Relaxed structures from a DFT study of the reaction AlH(CH3)2* → AlH(CH3)* + CH3* on Al-terminated RuAl(100) precovered with 11.2 CO per nm²

They can include metastable forms and reference structures, such as a clean host or a free molecule. Learned potentials proposed many of the starting structures, and made any amorphous part.

A slab (Al48C12O12Ru36), relaxed in rev-vdW-DF2 with the first 48 atoms held:
108
Lattice="10.7907 0 0 -4.1503 9.9606 0 0 0 27.5" pbc="T T F"
Al 0 0 6
Al 4.15 0.83 6
Al 8.3 1.66 6
Al 1.66 2.49 6
Al 5.81 3.32 6
Al -0.83 4.15 6
Al 3.32 4.98 6
Al 7.471 5.81 6
Al 0.83 6.64 6
Al 4.98 7.471 6
Al -1.66 8.3 6
Al 2.49 9.131 6
Ru 2.075 0.415 7.496
Ru 6.225 1.245 7.496
Ru -0.415 2.075 7.496
Ru 3.735 2.905 7.496
Ru 7.886 3.735 7.496
Ru 1.245 4.565 7.496
Ru 5.395 5.395 7.496
Ru -1.245 6.225 7.496
Ru 2.905 7.056 7.496
Ru 7.055 7.886 7.496
Ru 0.415 8.716 7.496
Ru 4.565 9.546 7.496
Al 0 0 8.993
Al 4.15 0.83 8.993
Al 8.3 1.66 8.993
Al 1.66 2.49 8.993
Al 5.81 3.32 8.993
Al -0.83 4.15 8.993
Al 3.32 4.98 8.993
Al 7.471 5.81 8.993
Al 0.83 6.64 8.993
Al 4.98 7.471 8.993
Al -1.66 8.3 8.993
Al 2.49 9.131 8.993
Ru 2.075 0.415 10.489
Ru 6.225 1.245 10.489
Ru -0.415 2.075 10.489
Ru 3.735 2.905 10.489
Ru 7.886 3.735 10.489
Ru 1.245 4.565 10.489
Ru 5.395 5.395 10.489
Ru -1.245 6.225 10.489
Ru 2.905 7.056 10.489
Ru 7.055 7.886 10.489
Ru 0.415 8.716 10.489
Ru 4.565 9.546 10.489
Al 4.184 0.834 11.981
Al 8.3 1.641 11.997
Al 1.665 2.507 11.961
Al 5.815 3.31 11.982
Al -0.837 4.151 11.974
Al 3.323 4.961 11.961
Al 7.478 5.803 11.969
Al 0.824 6.637 11.969
Al 4.97 7.509 11.979
Al -1.653 8.28 11.958
Al 2.508 9.144 12.007
Al 6.588 9.951 11.979
Ru 2.046 0.407 13.4
Ru -0.408 2.076 13.49
Ru 3.749 2.898 13.516
Ru 7.876 3.712 13.521
Ru 1.249 4.556 13.489
Ru 5.396 5.417 13.454
Ru -1.244 6.221 13.497
Ru 2.911 7.015 13.475
Ru 7.052 7.89 13.488
Ru 0.415 8.715 13.507
Ru 4.547 9.565 13.658
Ru 6.221 1.251 13.847
Al 3.883 0.769 14.843
Al 1.659 2.491 14.828
Al -0.818 4.163 14.844
Al 3.314 4.974 14.843
Al 7.479 5.825 14.836
Al 0.821 6.613 14.837
Al -1.673 8.287 14.826
Al 0.134 0.01 14.897
Al 5.787 3.521 14.896
Al 5.012 7.411 14.861
Al 2.447 8.886 14.936
Al 8.455 1.762 15.006
C 5.837 1.135 15.64
C 4.478 9.655 15.855
O 3.357 9.207 16.495
O 5.069 0.938 16.589
C 5.756 9.858 16.654
C 1.6 1.998 16.801
C -0.544 4.21 16.842
C 2.997 4.838 16.825
C 7.707 5.892 16.837
C 0.865 6.953 16.826
C -1.796 8.678 16.813
C 5.717 3.658 16.918
C 4.919 7.139 16.894
C 8.139 2.061 17.005
O 1.597 1.8 17.931
O -1.844 8.852 17.945
O 5.86 9.809 17.868
O -0.383 4.245 17.981
O 2.817 4.74 17.958
O 7.83 5.932 17.981
O 4.954 6.95 18.021
O 0.899 7.164 17.955
O 8.198 2.082 18.15
O 5.647 3.816 18.053
